Simulation summary

formula; space group; system; functional; result
Y6PdIn2; P-62m; neutral In vacancy, 27-atom cell; HSE06; electronic density of states near the Fermi level (within about 0.4 eV) 1.041 states/eV per atom
(010)-oriented CaClO2Y surface; C2/m, monoclinic; film 7.9 angstroms in thickness; r2SCAN+D3(BJ)-ATM; γ_surf 0.95 J m⁻²